DFT results

When monoclinic V<sub>6</sub>C<sub>5</sub> (No. 12) is calculated with r2SCAN meta-GGA, the ρ<sub>calc</sub> is 5.70 g/cm^3, the energy relative to competing phases is -21 meV atom⁻¹, the cohesive energy per atom is 6.67 eV atom⁻¹ and the electronic density of states at the Fermi level N(E<sub>F</sub>) is 0.56 per eV per atom. When MoGa<sub>2</sub> (No. 70) is calculated with r2SCAN meta-GGA, the ρ<sub>calc</sub> is 8.59 g/cm^3, the cohesive energy per atom is 3.86 eV atom⁻¹ and the electronic density of states at the Fermi level N(E<sub>F</sub>) is 0.421 per eV per atom.